DFT results

r2SCAN with HSE06 band edges gives carbon on the tin site in Ba₃Sn₂ (#96) a (0/+1) donor level above the valence band of 0.36 eV, a (0/+1) donor level below the conduction band of 0.40 eV, a (-1/0) acceptor level above the valence band of 0.59 eV and a (-1/0) acceptor level below the conduction band of 0.16 eV.
r2SCAN with HSE06 band edges predicts that a bromine-on-sulfur antisite in BiBrCdS₂ (#12) (on the 4i (0.08, 0, 0.76) site) has a (-1/+1) transition level above the valence band of 2.39 eV and a (-1/+1) transition level below the conduction band of 0.19 eV.
r2SCAN with HSE06 band edges gives F on O's site in Fr3Lu(PO4)2 (P-3m1) (site 2d at 1/3 2/3 0.87) a (-1/+1) transition level above the valence band of 4.17 eV and a (-1/+1) transition level below the conduction band of 1.91 eV.
HSE gives a native oxygen interstitial in YAG (Al₅O₁₂Y₃) (#230) a (+1/+2) double donor level above the valence band of 0.06 eV, a (+1/+2) double donor level below the conduction band of 6.25 eV, a (0/+1) donor level above the valence band of 1.01 eV, a (0/+1) donor level below the conduction band of 5.30 eV, a (-2/0) transition level above the valence band of 3.57 eV and a (-2/0) transition level below the conduction band of 2.74 eV.
HSE predicts that germanium on the antimony site in half-Heusler PdSbY has a (-1/0) acceptor level above the valence band of 0.01 eV and a (-1/0) acceptor level below the conduction band of 0.42 eV.
r²SCAN gives zinc on the indium site complexed with an interstitial hydrogen atom in bixbyite In₂O₃ (#206) a (0/+1) donor level above the valence band of 0.08 eV.
HSE gives a germanium vacancy defect in Ge₅Si₁₁ (#8) (Wyck. 2a, frac. coords. 0.87 0 0.06) a (-1/0) acceptor level above the valence band of 0.58 eV, a (-1/0) acceptor level below the conduction band of 0.47 eV, a (-2/-1) double acceptor level above the valence band of 0.92 eV and a (-2/-1) double acceptor level below the conduction band of 0.13 eV.
DD-RSH-CAM predicts that an antimony vacancy defect in AgBa₂Sb (#225) has a (0/+1) donor level above the valence band of 0.34 eV and a (0/+1) donor level below the conduction band of 0.00 eV.
HSE gives terbium on the potassium site in CsKS₃Zr (#15) (remark: further charges may be stable; 4f levels left out) a (+1/+2) double donor level above the valence band of 2.30 eV and a (+1/+2) double donor level below the conduction band of 0.70 eV.
DD-RSH-CAM gives silicon on the aluminum site in Al₃GaP₄ (#215) a (0/+1) donor level above the valence band of 2.31 eV and a (0/+1) donor level below the conduction band of 0.16 eV.
HSE gives interstitial O in MgP2O6 (C2/c) a (0/+1) donor level above the valence band of 1.40 eV, a (0/+1) donor level below the conduction band of 6.34 eV, a (-2/0) transition level above the valence band of 3.21 eV and a (-2/0) transition level below the conduction band of 4.53 eV.
HSE predicts that a substitutional nitrogen impurity complexed with a native carbon interstitial in C (#227) has a (0/+1) donor level above the valence band of 0.72 eV, a (0/+1) donor level below the conduction band of 4.58 eV, a (-1/0) acceptor level above the valence band of 4.02 eV and a (-1/0) acceptor level below the conduction band of 1.28 eV.
HSE gives Hf on Sc's site in Au3ScO6 (P-1) (remark: further charges may be stable) a (0/+1) donor level above the valence band of 1.96 eV and a (0/+1) donor level below the conduction band of 0.58 eV.
r2SCAN with HSE06 band edges predicts that Al on Mg's site in Mg2V2O7 (P-1) (site 2i at 0.01 0.29 0.08) (remark: further charges may be stable) has a (0/+1) donor level above the valence band of 3.20 eV and a (0/+1) donor level below the conduction band of 1.12 eV.
r2SCAN+rVV10 with HSE06 band edges predicts that a hydrogen vacancy defect in C₃₂H₂₈F₆N₈O₄Zn (#2) (on the 2i (0.15, 0.69, 0.35) site) (remark: further charges may be stable) has a (-1/0) acceptor level above the valence band of 3.66 eV and a (-1/0) acceptor level below the conduction band of 1.61 eV.
r2SCAN with HSE06 band edges predicts that dysprosium on the indium site in Al₇InN₈ (#8) (remark: 4f levels left out) has a (0/+1) donor level above the valence band of 0.60 eV and a (0/+1) donor level below the conduction band of 3.93 eV.
r2SCAN with HSE06 band edges predicts that fluorine on the oxygen site in Al₃Ge₂O₁₄SbSr₃ (#150) (Wyckoff 2d, x = 1/3, y = 2/3, z = 0.82) has a (-1/+1) transition level above the valence band of 3.94 eV and a (-1/+1) transition level below the conduction band of 1.53 eV.
HSE gives Ti on Zr's site in Zr5Ti7O24 (Pc) (site 2a at 0 0.08 0) a (0/+2) transition level above the valence band of 0.89 eV and a (0/+2) transition level below the conduction band of 3.95 eV.
HSE gives Mg on Si's site next to P on C's site in 4H-SiC (P63mc) a (+1/+2) double donor level above the valence band of 0.07 eV, a (+1/+2) double donor level below the conduction band of 3.07 eV, a (0/+1) donor level above the valence band of 0.44 eV, a (0/+1) donor level below the conduction band of 2.70 eV, a (-1/0) acceptor level above the valence band of 0.86 eV and a (-1/0) acceptor level below the conduction band of 2.28 eV.
r2SCAN+rVV10 with HSE06 band edges gives P on S's site in PtS2 (R-3m) a (-1/0) acceptor level above the valence band of 0.96 eV and a (-1/0) acceptor level below the conduction band of 0.80 eV.
r2SCAN+rVV10 with HSE06 band edges gives fluorine on the sulfur site in Br₂LaS₂Sb (#14) (Wyckoff position 4e at (0.16, 0.07, 0.81)) a (0/+1) donor level above the valence band of 1.59 eV, a (0/+1) donor level below the conduction band of 1.40 eV, a (-1/0) acceptor level above the valence band of 2.61 eV and a (-1/0) acceptor level below the conduction band of 0.38 eV.
HSE predicts that nitrogen on the oxygen site in B₃O₆Y (#72) (Wyckoff position 16k (0.15, 0.4, 0.15)) has a (-1/0) acceptor level above the valence band of 2.92 eV and a (-1/0) acceptor level below the conduction band of 4.01 eV.
r2SCAN with HSE06 band edges predicts that interstitial O in ZnGa2O4 (Imma) (remark: further charges may be stable) has a (-1/0) acceptor level above the valence band of 2.54 eV, a (-1/0) acceptor level below the conduction band of 0.82 eV, a (-2/-1) double acceptor level above the valence band of 2.77 eV and a (-2/-1) double acceptor level below the conduction band of 0.59 eV.
r2SCAN+rVV10 with HSE06 band edges gives a sulfur vacancy defect in Ag₂CdSSe₃Sn (#8) (remark: further charges may be stable) a (0/+2) transition level above the valence band of 0.12 eV and a (0/+2) transition level below the conduction band of 0.70 eV.